Computed values

formula	symmetry	case	functional	result
wurtzite AlN	P63mc	Hf on Al's site next to Sc on Al's site, charge 0, spin 1/2, about C1 symmetry	r2SCAN on HSE06 geometries	net spin on all the Al atoms 0.16 electrons; net spin on all the Hf atoms 0.27 electrons; net spin on all the N atoms 0.27 electrons; net spin on all the Sc atoms 0.30 electrons
α-Al2O3	R-3c	Ca on Al's site next to interstitial H, charge +2, spin 1, about C1 symmetry	PBEsol on HSE06 geometries	net spin on all the Al atoms -0.01 electrons; net spin on all the Ca atoms 0.03 electrons; net spin on all the H atoms 0.00 electrons; net spin on all the O atoms 1.98 electrons
β-SiC	-	nearest-neighbor Al_Si–Al_Si pair, 3C, q = -1, S = 1/2, approx. C2v	HSE	net spin on all the Al atoms 0.06 electrons; net spin on all the C atoms 0.92 electrons; net spin on all the Si atoms 0.02 electrons